Computed values

Compound, Symmetry, System, Method, Remark, Formation energy (E_F = E_g/2) [eV]
AgIn2AsS2, No. 119, "nitrogen substituting for sulfur, in the growth regime where the defect forms most readily", r2SCAN+rVV10 with HSE06 band edges, further charges may be stable, 3.30
SnGeS3, No. 14, "tin monovacancy, in the growth regime where the defect forms most readily", r2SCAN+rVV10 with HSE06 band edges, further charges may be stable, 0.18
Cu2GaBS4, No. 82, "sulfur antisite on the gallium site, in the growth regime where the defect forms most readily", r2SCAN with HSE06 band edges, further charges may be stable, 2.45
kesterite CZTSe, -, "aluminum substituting for zinc, in the growth regime where the defect forms most readily", r2SCAN with HSE06 band edges, -, 0.23
Sr3CaHf4O12 (strontium calcium hafnium oxide), No. 6, "lanthanum substituting for strontium, lattice site 1a (0.48 0 0.51), growth environment most favourable for its incorporation", r2SCAN with HSE06 band edges, further charges may be stable, -1.86
hexagonal yttrium oxysulfide, -, "chlorine substituting for oxygen, in the growth regime where the defect forms most readily", r2SCAN with HSE06 band edges, -, 0.90
zinc-blende GaAs, F-43m, "Pb on Ga's site, in the growth that favours it most", r2SCAN with HSE06 band edges, -, 0.97
CdP2 (cadmium diphosphide), No. 98, "sulfur substituting for phosphorus, in the growth regime where the defect forms most readily", r2SCAN with HSE06 band edges, -, 1.20